Simulation summary

1. Hf2SeTe3 in P3m1, Bi substituting for Te (site 3 of 3), 1 in 12: rVV10 ΔE_sub 1.58 eV